Simulation summary

formula; case; method; remark; Zn 2p3/2 binding energy (referenced to the vacuum level of the adsorbate-free surface, calibrated to one measured line) [eV]
fluorinated wurtzite ZnO(10-10) with 11.9 F per nm²; "surface Zn atom (bonded to 2 F and O, and to Cl of the adsorbate; 0.1 Å below the adsorbate-free surface's top heavy atom; one of 2 alike) beside reacted SiHCl3 (split into Cl2HSi (on O) and Cl (on Zn)), surface concentration Γ = 0.75 nm⁻²"; r2SCAN ΔSCF on r2SCAN+rVV10 geometries; "its lab check passed, but had no case like this; the surface is metastable, as it has a lower form; its calibration, in a metal, may not carry over; other products may be lower"; 1028.74